L10 NiPd [P4/mmm], [100]–[001] shear strain: +2.4% | GGA-PBE | average distance from each atom to its closest neighbor: 2.609 Å | minimum first-shell distance around Pd: 2.609 Å | first-shell Pd bond distance (max.): 2.709 Å
HfVRuN3 [P3m1], at a pressure of 4.5 GPa | MACE-MPA-0 (machine-learned potential) | mean atomic volume: 10.0 Å3/atom
ordered Sn0.5Ge0.5S [P2_1/m] | SCAN | direction-averaged hole mass m_h (harmonic mean): 0.418 m₀
W2HfMoS4Se4, sheet | GGA-PBE | electronic DOS in a window of about ±0.2 eV centered on the Fermi energy: 0.407 states/eV per atom
Cd2Ge2S3Te [Pmmm] | LDA | calculated bandgap: 0.00 eV
rock-salt SnSb [Fm-3m] | LDA | electronic DOS in a window of about ±0.2 eV centered on the Fermi energy: 0.438 states/eV per atom | average Fermi velocity: 13.65 10⁵ m/s
RhCuAl4 [P4/mmm], at a pressure of 3 GPa | MACE-MPA-0 (machine-learned potential) | mean atomic volume: 16.2 Å3/atom
MnAuAl4 [I422] | SCAN | electronic DOS in a window of about ±0.2 eV centered on the Fermi energy: 0.361 states/eV per atom | largest on-site spin moment: 2.641 Bohr magnetons
Sn3N4 (tin nitride) [P31c] | PET-OMat-S (machine-learned potential) | K_0: 116 GPa [lab value: Sn3N4 (γ, spinel, Fd-3m): bulk modulus = 149 GPa (equation of state)]
ZrSe2 (zirconium diselenide) [Pca2_1] | GGA-PBEsol | relative total energy (P21/c phase taken as zero): 36.09 meV/atom
Fe6CoPt [Amm2] | PET-OMat-S (machine-learned potential) | G_VRH: 76.06 GPa | Hill Young's modulus E_H: 198.3 GPa | Hill-averaged Poisson ratio: 0.303 | v_L (polycrystal): 5.217 km s⁻¹ | polycrystalline transverse sound velocity: 2.772 km s⁻¹ | Θ_D (elastic): 398.9 K
GaAlSb2 [P-4m2] | WC | mean atomic volume: 28.8 Å3/atom